[r2SCAN meta-GGA] platinum dialuminide (Fm-3m, cubic), CaF2-type, under uniaxial tensile stress along [111] (remark: past the first instability in r2SCAN): separation of the platinum–aluminum neighbours most extended by the load at 32.5% applied tensile strain = 3.262 Å, separation of the platinum–aluminum neighbours most extended by the load at 35% applied tensile strain = 3.348 Å, separation of the platinum–aluminum neighbours most extended by the load at 37.5% applied tensile strain = 3.434 Å